First-principles data

r2SCAN+rVV10 gives a shorted capacitor of polar (Pca21) ZrO2 (001) between W(110) electrodes (8 cation planes thick, bcc W strained to fit the film, abrupt single-domain model, polarization counted from cubic fluorite, with 1/2 F added for each outermost cation at its top interface, polarized away from the top interface) (remark: not checked against measurements) an out-of-plane electric field in the film (negative when opposite to the polarization) of 3.3 MV/cm.

RPBE on r2SCAN+rVV10 geometries gives a polar orthorhombic Hf₀.₅Zr₀.₅O₂(111) thin film (space group Pca2_1) with platinum (111) top and bottom electrodes shorted together (6 cation planes thick, ordered alloy, fcc Pt strained to fit the film, abrupt single-domain model, polarization counted from cubic fluorite, with Nb in place of all the outermost cations and 1/2 O added for each outermost cation at its top interface, polarized toward the top interface) (remark: not checked against measurements; an electrode reconstructed; rough, as the potential in the film isn't linear; the film became distorted at an interface) an out-of-plane electric field in the film (negative when opposite to the polarization) of -3.2 MV/cm.

r2SCAN+rVV10 gives a wurtzite-type Zn₀.₆₇Mg₀.₃₃O(0001) capacitor with Al-terminated RhAl(001) electrodes at zero bias (8 cation monolayers, ordered supercell with zigzag chains of the less abundant cation, CsCl-type RhAl strained to match the film in-plane, single-domain) (remark: not checked against measurements; the electrode is strained by up to 5.8%; an interface reacted; a band edge is near the Fermi level in r2SCAN+rVV10, so carriers may spill into the film) an out-of-plane electric field in the film (negative when opposite to the polarization) of 3.3 MV/cm.

PBEsol on r2SCAN+rVV10 geometries gives a Pca2_1 Hf₀.₅Zr₀.₅O₂(001) ferroelectric capacitor with Si-terminated CoSi₂(001) electrodes under short-circuit boundary conditions (monodomain ordered-alloy film 10 cation layers thick, fluorite-type CoSi₂ strained into registry with it, atomically sharp interfaces, cubic fluorite taken as zero polarization) (remark: not checked against measurements; the electrode is strained by up to 5.1%) an out-of-plane electric field in the film (negative when opposite to the polarization) of 0.1 MV/cm.

TASK on r2SCAN+rVV10 geometries gives a ZrO₂(100) thin-film capacitor (tetragonal P42/nmc phase, Rh(110) electrodes, short-circuited) (d = 8 cation planes, strain-clamped to the polar phase, pseudocubic (pc) setting, in-plane 4-fold axis along the polar phase's long axis, fcc Rh coherently strained to it, sharp single-domain model) (remark: not checked against measurements) an out-of-plane electric field strength in the film of 0.0 MV/cm.

TASK on r2SCAN+rVV10 geometries gives a shorted MIM capacitor with a wurtzite AlN(0001) dielectric and Pt(111) electrodes (8 cation planes thick, fcc Pt strained to fit the film, abrupt single-domain model, with 1/3 N added for each outermost cation at its top interface, polarized away from the top interface) (remark: not checked against measurements; an electrode reconstructed) an out-of-plane electric field in the film (negative when opposite to the polarization) of 5.8 MV/cm.

RPBE on r2SCAN+rVV10 geometries gives a short-circuited RuO₂(100)/Hf₀.₅Zr₀.₅O₂(001)/RuO₂(100) capacitor with a polar Pca2_1 film and O-terminated electrodes (8 cation planes thick, ordered alloy, rutile RuO2 strained to fit the film, abrupt single-domain model, polarization counted from cubic fluorite, with 1/2 N added for each outermost cation at its top interface, polarized away from the top interface) (remark: not checked against measurements; sensitive to spin) an out-of-plane electric field in the film (negative when opposite to the polarization) of -6.9 MV/cm.

PBEsol on r2SCAN+rVV10 geometries predicts that a short-circuited metal-ferroelectric-metal stack of orthorhombic Pca2_1 ZrO₂(001) with SrO-terminated SrVO₃(001) on both sides (t = 8 cation planes, cubic perovskite SrVO₃ electrode adopting the film lattice, abrupt interfaces, monodomain, P counted from cubic fluorite) (remark: not checked against measurements; the electrode is strained by up to 6.3%; sensitive to spin) has an out-of-plane electric field in the film (negative when opposite to the polarization) of 3.3 MV/cm.

r2SCAN+rVV10 predicts that tetragonal (P4mm) KNbO₃(001) sandwiched between short-circuited Pt(001) electrodes (film of 16 cation planes, NbO₂ (bottom) and KO (top) terminations, fcc Pt electrodes coherently strained to the film, sharp interfaces, monodomain, spontaneously switched from P down to P up) (remark: not checked against measurements; a band edge is near the Fermi level in r2SCAN+rVV10, so carriers may spill into the film) has an out-of-plane electric field in the film (negative when opposite to the polarization) of 0.2 MV/cm.

LDA on r2SCAN+rVV10 geometries gives a shorted capacitor of wurtzite Zn0.67Mg0.33O (0001) between Ir-ended IrAl(001) electrodes (8 cation planes thick, ordered alloy with zigzag chains of the rarer cation, CsCl-type IrAl strained to fit the film, abrupt single-domain model) (remark: not checked against measurements; the electrode is strained by up to 6.2%; a band edge is near the Fermi level in r2SCAN+rVV10, so carriers may spill into the film) an out-of-plane electric field in the film (negative when opposite to the polarization) of 4.0 MV/cm.

r2SCAN+rVV10 predicts that a polar Pca2_1 ZrO₂(111) slab between the (0001) faces of two ruthenium electrodes shorted together (6 cation planes thick, hcp Ru strained to fit the film, abrupt single-domain model, polarization counted from cubic fluorite, with 1/2 H added for each outermost cation at its top interface, polarized toward the top interface) (remark: not checked against measurements) has an out-of-plane electric field in the film (negative when opposite to the polarization) of 0.7 MV/cm.

TASK on r2SCAN+rVV10 geometries predicts that a short-circuited TiN(111)/Hf₀.₅Zr₀.₅O₂(001)/TiN(111) capacitor with a polar Pca2_1 film and Ti-terminated electrodes (monodomain ordered-alloy film 8 cation layers thick, rock-salt TiN strained into registry with it, atomically sharp interfaces, cubic fluorite taken as zero polarization, O added to the top interface at 1/6 per outermost cation, Pup state (toward the top electrode)) (remark: not checked against measurements; sensitive to spin) has an out-of-plane electric field in the film (negative when opposite to the polarization) of -1.6 MV/cm.

r2SCAN+rVV10 gives a polar Pca2_1 Hf₀.₅Zr₀.₅O₂(001) slab between the (110) faces of two tungsten electrodes shorted together (8 cation planes thick, ordered alloy, bcc W strained to fit the film, abrupt single-domain model, polarization counted from cubic fluorite, with Hf in place of all the outermost cations at its top interface, polarized toward the top interface) (remark: not checked against measurements) an out-of-plane electric field in the film (negative when opposite to the polarization) of 2.6 MV/cm.

PBEsol on r2SCAN+rVV10 geometries predicts that a (001)-oriented ferroelectric PbZr₀.₅Ti₀.₅O₃ film (P4mm) sandwiched between short-circuited VN(001) electrodes (17 cation planes thick, ending in (Zr,Ti)O2, ordered alloy, rock-salt VN strained to fit the film, abrupt single-domain model) (remark: not checked against measurements; sensitive to spin; carriers spilled into the film in r2SCAN+rVV10, so barriers and fields reflect a pinned band edge, not the interface) has an out-of-plane electric field in the film (negative when opposite to the polarization) of -2.0 MV/cm.

TASK on r2SCAN+rVV10 geometries predicts that a Pca2_1 Hf₀.₅Zr₀.₅O₂(001) ferroelectric capacitor with Si-terminated MoSi₂(001) electrodes under short-circuit boundary conditions (8 cation planes thick, ordered alloy, tetragonal MoSi2 strained to fit the film, abrupt single-domain model, polarization counted from cubic fluorite) (remark: not checked against measurements) has an out-of-plane electric field in the film (negative when opposite to the polarization) of 6.1 MV/cm.

PBEsol on r2SCAN+rVV10 geometries predicts that a shorted MIM capacitor with a wurtzite Al₀.₆₇Sc₀.₃₃N(0001) dielectric and Mo(110) electrodes (8 cation planes thick, ordered alloy with zigzag chains of the rarer cation, bcc Mo strained to fit the film, single domain, with Y in place of all the outermost cations at its top interface, polarized toward the top interface) (remark: not checked against measurements; an interface reacted) has an out-of-plane electric field in the film (negative when opposite to the polarization) of 3.3 MV/cm.